* α-cristobalite SiO2(101) with 4.9 single silanols per nm², C atom (in C8H21HfO4; bonded to 3 H and C; C-C 1.51 Å; one of 2 alike) of reacted Hf(OEt)4 (turned into C8H21HfO4 (with H from the slab, on O)), coverage 0.61 per nm²: HSE06 ΔSCF on r2SCAN+rVV10 geometries (remark: not checked against measurements; other products may be lower) core-level C 1s binding-energy shift (relative to C bonded to 3 H and C in gaseous Hf(OEt)4) -0.01 eV
* pristine Mo(110), C atom (in C2H5; bonded to 2 H and C, and to 3 Mo of the surface) of reacted GaEt3 (split into C4H10Ga (on Mo) and C2H5 (on Mo)), coverage 0.89 per nm²: r2SCAN ΔSCF on r2SCAN+rVV10 geometries (remark: not checked against measurements; other products may be lower) core-level C 1s binding-energy shift (relative to C bonded to 2 H, C and Ga in gaseous GaEt3, after adding the adsorbate-free surface's work function) -0.25 eV, initial-state part of the C 1s shift (relative to C bonded to 2 H, C and Ga in gaseous GaEt3, after adding the adsorbate-free surface's work function) 2.57 eV, final-state (screening) part of the C 1s shift (relative to C bonded to 2 H, C and Ga in gaseous GaEt3, after adding the adsorbate-free surface's work function) -2.82 eV
* Si(100)-(2×1), with one Cl on each dimer atom, C atom (in C4H12N2Sn; bonded to 3 H and N; one of 4 alike) of reacted Sn(NMe2)4 (split into C4H12Cl2N2Sn (with Cl2 from the slab, with no bond to the surface) and 2 × C2H6N (on Si)), coverage 0.85 per nm²: PBEsol ΔSCF on r2SCAN+rVV10 geometries (remark: not checked against measurements; other products may be lower) C 1s core-level shift relative to C bonded to 3 H and N in gas-phase Sn(NMe2)4 -0.08 eV
* 0.25 ML O(hcp)/Ru(0001)-(2×2), C atom (bonded to H, O and C, and to Ru of the surface) of intact adsorbed butanal, coverage 0.99 per nm²: RPBE ΔSCF on r2SCAN+rVV10 geometries (remark: not checked against measurements) core-level C 1s binding-energy shift (relative to C bonded to H, O and C in gaseous butanal, after adding the adsorbate-free surface's work function) -3.85 eV